First-principles data

- La₂RhGe₆ [P3̄m1, trigonal]: r2SCAN ρ × λ (worst axis) 25.0 ×10⁻¹⁶ Ω m²